Computed values

compound	symmetry	system	method	remark	result
MgZnSSe	Pmm2	As substituting for Se, 1 in 8	PBE0@PBE	-	calculated highest occupied to lowest unoccupied eigenvalue gap 1.917 eV; net magnetic moment of the simulation cell (spin only) 1 μ_B; maximum local spin moment 0.244 μ_B
MoSSe	P-6m2, no. 187	neutral molybdenum-site vacancy (V_Mo) (next to 6 S), 24-atom cell	PBEsol0	doubtful: the moment doesn't fit the electron count, so bands are partly filled on this k-mesh	calculated highest occupied to lowest unoccupied eigenvalue gap 0.000 eV; net magnetic moment of the simulation cell (spin only) 1.5 μ_B; maximum local spin moment 0.176 μ_B
SnGeSiN4	P21/m, no. 11	neutral antisite nitrogen on the germanium sublattice (N_Ge), 28-atom cell	PBE	-	calculated highest occupied to lowest unoccupied eigenvalue gap 0.000 eV; calculated largest E_g near the Fermi energy 0.223 eV
Li2ZrMoO6	R3	Co substituting for Li (3-fold site), 1 in 8	AM05	-	calculated highest occupied to lowest unoccupied eigenvalue gap 0.281 eV
ordered In0.5Ga0.5As	P1, no. 1	neutral arsenic-site vacancy (V_As) (site 2 of 6), 24-atom cell	PBE+D3(BJ)	-	calculated highest occupied to lowest unoccupied eigenvalue gap 0.000 eV
Li2SrHfGe2	P-62m, no. 189	-	r2SCAN	-	calculated highest occupied to lowest unoccupied eigenvalue gap 0.061 eV
RuTe2	Pa-3, no. 205	neutral ruthenium-site vacancy (V_Ru), 24-atom cell	LDA	-	calculated highest occupied to lowest unoccupied eigenvalue gap 0.000 eV
ordered InTe0.5Se0.5	R3m, no. 160	-	LDA	-	calculated highest occupied to lowest unoccupied eigenvalue gap 0.103 eV
SnSi2CGe2	P3m1, no. 156	under -2% of biaxial strain in the (0001) plane (on the ordered crystal's own axes)	LDA	-	calculated highest occupied to lowest unoccupied eigenvalue gap 0.000 eV
Zn2NCl	P3m1	C substituting for N, under +2% of biaxial strain in the (0001) plane (on the ordered crystal's own axes), 11.1% C	PBE+D3(BJ)	doubtful: the moment doesn't fit the electron count, so bands are partly filled on this k-mesh	calculated highest occupied to lowest unoccupied eigenvalue gap 0.000 eV
TiSnS4	P-3m1, no. 164	arsenic substituting for sulfur (As_S) (next to 3 Ti), under -1.2% of biaxial strain in the (0001) plane, 1 in 16	r2SCAN	-	calculated highest occupied to lowest unoccupied eigenvalue gap 0.000 eV
Pb4CdTe5	I4/m, no. 87	antimony substituting for tellurium (Sb_Te) (next to 2 Cd and 4 Pb), 1 in 20	LDA	-	calculated highest occupied to lowest unoccupied eigenvalue gap 0.000 eV
HfPtSi	Pnma, no. 62	-	LAK	-	calculated highest occupied to lowest unoccupied eigenvalue gap 0.000 eV
ordered Si0.5Ge0.25Sn0.25	Pm, no. 6	lead substituting for tin (Pb_Sn) (next to 3 Ge and 1 Si), under +1.5% of biaxial strain in the (010) plane ({11-20} on the underlying hexagonal axes), 12.5% Pb	optB88-vdW	-	calculated highest occupied to lowest unoccupied eigenvalue gap 0.000 eV
Mo8S4AsTe11	P3m1, no. 156	-	r2SCAN	-	calculated highest occupied to lowest unoccupied eigenvalue gap 0.000 eV
CsMnSb	P4/nmm, no. 129	neutral manganese self-interstitial (Mn_i), 24-atom cell	PBEsol	-	calculated highest occupied to lowest unoccupied eigenvalue gap 0.000 eV
Li4PbSe2I2	P4/mmm, no. 123	antimony substituting for selenium (Sb_Se), 12.5% Sb	PBEsol	-	calculated highest occupied to lowest unoccupied eigenvalue gap 0.086 eV
Al2NP	P3m1, no. 156	-	revPBE	-	calculated highest occupied to lowest unoccupied eigenvalue gap 0.000 eV
laitakarite (Bi4Se3)	-	under +0.8% of biaxial strain in the (0001) plane	PBE+D4	-	calculated highest occupied to lowest unoccupied eigenvalue gap 0.000 eV
Ga3Al3PSb5	P3m1, no. 156	-	LDA	-	calculated highest occupied to lowest unoccupied eigenvalue gap 0.056 eV
21R-SiC	-	boron substituting for carbon (B_C) (site 1 of 7), 14.3% B	PBE	-	calculated highest occupied to lowest unoccupied eigenvalue gap 0.000 eV
In2SeS	R3m	As substituting for S (site 1 of 2), 1 in 8	rVV10	-	calculated highest occupied to lowest unoccupied eigenvalue gap 0.000 eV
ordered HfSn0.5Si0.5O4	I-4m2, no. 119	neutral hafnium-site vacancy (V_Hf) (8-fold site), 24-atom cell	HSE06@PBE	-	calculated highest occupied to lowest unoccupied eigenvalue gap 3.050 eV
Sn2SiGe3	P3m1, no. 156	neutral silicon-site vacancy (V_Si) (next to 4 Sn), 36-atom cell	HSE06	doubtful: the step to a band edge, which was taken from another method's bands, may not hold here	calculated highest occupied to lowest unoccupied eigenvalue gap 0.000 eV
alpha-quartz BeF2	-	gallium substituting for beryllium (Ga_Be), 1 in 9	PBEsol	-	calculated highest occupied to lowest unoccupied eigenvalue gap 0.839 eV
Ge4S7Se	R3m	neutral S vacancy (site 2 of 3), 24-atom cell	r2SCAN	-	calculated highest occupied to lowest unoccupied eigenvalue gap 0.022 eV
ordered Sn0.3Si0.7	Cm, no. 8	neutral silicon-site vacancy (V_Si) (site 1 of 7), 30-atom cell	HSE06	doubtful: the moment doesn't fit the electron count, so bands are partly filled on this k-mesh	calculated highest occupied to lowest unoccupied eigenvalue gap 0.000 eV; net magnetic moment of the simulation cell (spin only) 1 μ_B; maximum local spin moment 0.166 μ_B
ordered PbSe0.5Te0.5	R-3m, no. 166	neutral selenium-site vacancy (V_Se), 28-atom cell	HSEsol	-	calculated highest occupied to lowest unoccupied eigenvalue gap 0.605 eV
InGa4AlSb6	P3m1, no. 156	-	revTPSS	-	calculated highest occupied to lowest unoccupied eigenvalue gap 0.000 eV
ordered Zr0.5Ti0.5S2	P-3m1, no. 164	neutral zirconium self-interstitial (Zr_i), under +1% of biaxial strain in the (0001) plane, 24-atom cell	rev-vdW-DF2	-	calculated highest occupied to lowest unoccupied eigenvalue gap 0.000 eV
MgZn2Te3	Imm2	Bi substituting for Zn, 1 in 10	r2SCAN	-	calculated highest occupied to lowest unoccupied eigenvalue gap 0.848 eV
YSc2N3	C2/m, no. 12	oxygen substituting for nitrogen (O_N) (site 3 of 4), 1 in 12	WC	-	calculated highest occupied to lowest unoccupied eigenvalue gap 0.000 eV